Computed values

AM05 gives HfSiGe2O8 (No. 10) an electron effective mass of 0.41 m0.
LDA predicts that AgY2AsTe2 (No. 119) has an electron effective mass of 1.21 m0.
MS1 gives RbKNaRhH6 (No. 156) an electron effective mass of 0.90 m0.
r²SCAN+SOC gives Li2ThGeSe4 (No. 10) an electron effective mass of 0.74 m0.